| crystal | symmetry | system | functional | remark | result |
|---|---|---|---|---|---|
| Ti2Pt2GeSi | R3m | -0.8% biaxial strain in the (0001) plane | optB88-vdW | - | calculated E_gap 0.86 eV |
| Sr2ZrHfO6 | Fm-3m | - | MACE-MPA-0 (machine-learned potential) | - | cell volume per atom 14.5 Å³ per atom |
| KLaSn2O6 | I-42m | (001) plane strained biaxially by -0.75% | PBEsol | doubtful | directionally averaged hole effective mass (harmonic mean) 1.388 m0 |
| Fe5Pt3Ni2 | P4/mmm | at 5 GPa | PBEsol | - | cell volume per atom 12.2 Å³ per atom |
| Cu4O2SeS | P2 | -2.25% biaxial strain in the (001) plane | PET-OMat-S (machine-learned potential) | - | cell volume per atom 14.3 Å³ per atom |
| Ni | I4/mmm | - | r2SCAN | doubtful | average DOS within approximately ±0.4 eV of the Fermi level 1.919 states/eV per atom |
| AlN | - | - | PET-MAD-S 1.6 (machine-learned potential) | - | energy difference ΔE with respect to the P63/mmc phase -101.5 meV/atom |
| AuAlTe2 | P3m1 | - | WC | - | average DOS within approximately ±0.2 eV of the Fermi level 0.269 states/eV per atom; average vF 3.322 10⁵ m/s |
| Mg2ZnO3 | P-3m1 | uniaxial strain ε = -2.4% along [0001] | PBE0 | - | calculated direct band gap 5.692 eV |
| Ge2N2O | Cmc2_1 | - | r2SCAN | - | calculated E_gap 3.23 eV |
| HfTi3O8 | R-3m | - | PBEsol | - | ΔEf -3.02 eV/atom |
| ZrMo3N4 | Cmmm | with the lattice vectors of ZrTi3N4 | PBEsol | - | average DOS within approximately ±0.2 eV of the Fermi level 0.625 states/eV per atom |